* Br2 F4 Pb3 (I4/mmm, No. 139): r2SCAN+rVV10 theoretical density 7.78 g/cc, energy above the convex hull of competing phases 9 meV atom⁻¹, E_coh per atom 3.84 eV atom⁻¹
* protactinium boride PaB2 (P6/mmm, No. 191): DFT-PBE theoretical density 11.69 g/cc, energy above the convex hull of competing phases -116 meV atom⁻¹, E_coh per atom 7.15 eV atom⁻¹, electronic DOS g(E_F) 0.57 per eV per atom
* rutile FeF2 (P42/mnm): DFT (r2SCAN) theoretical density 4.33 g/cc, energy above the convex hull of competing phases -39 meV atom⁻¹, E_coh per atom 4.51 eV atom⁻¹ [expt.: density = 4.28 g/cm³ (rutile), cohesive energy = 4.29 eV per atom (heats of formation)]
* titanium tantalum aluminum carbide Ti2Ta2Al2C5 (R-3m, No. 166): DFT (r2SCAN) theoretical density 7.61 g/cc, E_coh per atom 7.05 eV atom⁻¹, electronic DOS g(E_F) 0.222 per eV per atom
* BaAgBi (P63/mmc): DFT (r2SCAN) theoretical density 7.50 g/cc, energy above the convex hull of competing phases -69 meV atom⁻¹, E_coh per atom 3.19 eV atom⁻¹, electronic DOS g(E_F) 0.00 per eV per atom
* lead mercury chloride PbHgCl6 (C2, No. 5): r2SCAN+rVV10 theoretical density 4.66 g/cc, energy above the convex hull of competing phases 55 meV atom⁻¹, E_coh per atom 2.33 eV atom⁻¹
* Rb3TaS4 (P-421c): r2SCAN+rVV10 theoretical density 3.68 g/cc, energy above the convex hull of competing phases 35 meV atom⁻¹, E_coh per atom 4.36 eV atom⁻¹
* sodium magnesium mercury fluoride Na4MgHgF8 (P-1, No. 2): r2SCAN+rVV10 theoretical density 4.14 g/cc, energy above the convex hull of competing phases 52 meV atom⁻¹, E_coh per atom 3.86 eV atom⁻¹
* Cs-Cd compound CsCd (R-3m, No. 166): optB86b-vdW theoretical density 3.78 g/cc, electronic DOS g(E_F) 0.70 per eV per atom
* Ca2 Se4 Si1 (Pnma, No. 62): DFT (r2SCAN) theoretical density 3.54 g/cc, energy above the convex hull of competing phases 1 meV atom⁻¹, E_coh per atom 4.26 eV atom⁻¹
* B1 Cl2 Hf2 (R-3m, No. 166): rev-vdW-DF2 theoretical density 7.83 g/cc, electronic DOS g(E_F) 0.22 per eV per atom
* yttrium magnesium hydride YMgH5 (P4/mmm, No. 123): DFT (r2SCAN) theoretical density 3.23 g/cc, energy above the convex hull of competing phases 61 meV atom⁻¹, E_coh per atom 2.96 eV atom⁻¹